Simulation summary

Mg2La2BiSbO (space group Cmcm) / DFT (LDA) / density of states within about 0.4 eV of the Fermi energy 0.481 states/eV per atom
indium vanadate-I, zirconium substitutional on vanadium (Zr_V) (site 1 of 2), sublattice concentration 1/4 / DFT-PBEsol (remark: doubtful: it relaxed to a cell whose proportions differ from the given one's by over 8%) / substitutional energy 0.34 eV
Ta2VMn3 (space group P63/mmc) / DFT-r2SCAN (remark: doubtful) / average volume per atom 14.1 Å^3/atom
bismuth selenide(0001) surface (space group R-3c, No. 167), film 9.7 angstroms in thickness / DFT (LDA) (remark: doubtful: it includes the strain energy of another functional's geometry) / specific surface energy 0.42 J/m^2
In2La6CO (space group Fm-3m, No. 225), phosphorus substitutional on carbon (PC), sublattice concentration 1/4 / DFT-r2SCAN / a 10.43 Å / average of the 6 shortest interatomic distances from the doping site 2.773 Å / ΔV/V (per-atom volumes) 2.492 %
AgBa8As5 (space group I-4, No. 82), germanium substitutional on arsenic (GeAs) (site 1 of 2), 20% Ge doping / optB88-vdW / calculated max. energy gap near E_F 0.429 eV / calculated energy of the lowest unoccupied state relative to the highest occupied state 0.000 eV
Ga5Al2Sb7 (space group I-4m2), Ge substituting for Sb (site 4 of 4), 1 in 14 / DFT-r2SCAN / substitutional energy 0.81 eV
Ti2WAl (space group P4/mmm), neutral W-on-Ti antisite, 32-atom cell / DFT-r2SCAN / average outward displacement of the defect's nearest neighbors -0.011 Å / largest atomic shift in the host crystal 0.033 Å
TaInMn2O6 (space group R3, No. 146), neutral manganese on the indium site (MnIn), supercell of 40 atoms / DFT-r2SCAN / average outward displacement of the defect's nearest neighbors 0.023 Å / largest atomic shift in the host crystal 0.323 Å
Cu2CrSe4 (space group P-42m), V substituting for Cr, 1 in 4 / r²SCAN+rVV10 / substitutional energy -1.42 eV
CBiO3, two-dimensional crystal / DFT-r2SCAN / a 5.046 Å / thickness excluding van der Waals radii 3.096 Å
Ti2SiAsTe2 (space group P-4m2, No. 115), two-dimensional crystal, 1 monolayer / HSE06+D3(BJ) (remark: doubtful: it includes the strain energy of another functional's geometry) / formation enthalpy -0.64 eV/atom
chalcopyrite CuGaSe2 (space group I-42d), Te substituting for Ga, 1 in 8 / PBEsol+D3(BJ) / calculated energy of the lowest unoccupied state relative to the highest occupied state 0.000 eV
GaCuTi (space group P-62m, No. 189) / DFT-r2SCAN / formation enthalpy -0.32 eV/atom
Ag5Pt6(1 0 0) surface (space group C2/m, No. 12), film 22.1 angstroms in thickness / DFT-HSE06 (remark: doubtful: it includes the strain energy of another functional's geometry) / specific surface energy 1.69 J/m^2
Cs2TeO2F4 (space group C2/m, No. 12) / DFT-r2SCAN / calculated direct gap E_g,dir 3.925 eV
palladium silicide (space group P31m, No. 157), lithium substitutional on silicon (LiSi) (site 2 of 2), sublattice concentration 1/9 / DFT-HSE06 / density of states within about 0.4 eV of the Fermi energy 0.251 states/eV per atom
Nb2Co3Ag (space group Ama2), (010) surface, 8.3 Å film / DFT-PBEsol / WF 4.14 eV
ordered Na0.5Li1.5MnBr2Cl2 (space group Pm, No. 6) / SCAN (remark: doubtful: it includes the strain energy of another functional's geometry) / E_mix (ref. Li2MnBr2Cl2 and Na2MnBr2Cl2, both Pmm2) -1.067 meV/atom
Ni3Pt3Hf2 (space group P63/mmc, No. 194), titanium substitutional on hafnium (TiHf) (site 2 of 2), sublattice concentration 1/12 / r²SCAN+rVV10 / substitutional energy 0.55 eV
CaLi4Sb2(11-20) surface (space group R-3m, No. 166), film 9.3 angstroms in thickness / PBEsol+D3(BJ) / calculated electronic band gap 1.01 eV
AlCuNi(0 0 1) surface (space group Cmcm, No. 63), film 9.5 angstroms in thickness / DFT-HSE06 / WF 4.70 eV
L12 SnNi3 (space group Pm-3m, No. 221), silver substitutional on nickel (AgNi), sublattice concentration 1/24 / DFT (LDA) / density of states within about 0.4 eV of the Fermi energy 0.699 states/eV per atom
ordered Hf0.25Zr0.5Ti0.25S2 (space group Cm, No. 8), neutral hafnium on the zirconium site (HfZr) (site 2 of 2), supercell of 24 atoms / r²SCAN+D3(BJ) / average outward displacement of the defect's nearest neighbors -0.018 Å / largest atomic shift in the host crystal 0.020 Å